Simulation summary

Rb2PbCr2O8 [R-3m], (11-20) surface, ending in 2 O over Rb2PbCr2O4 by r2SCAN meta-GGA -> filled surface states above valence top 0.30 eV, tensile surface stress averaged over directions -0.1 N/m
yttrium aluminium monoclinic (Y₄Al₂O₉), (201̄) slab, top layer half a layer of AlO₂, then half a layer of Y₄O₅, half a layer of AlO₂ and AlO₂ by r2SCAN meta-GGA -> filled surface states above valence top 0.86 eV, empty surface states below conduction bottom 0.73 eV, tensile surface stress averaged over directions 0.9 N/m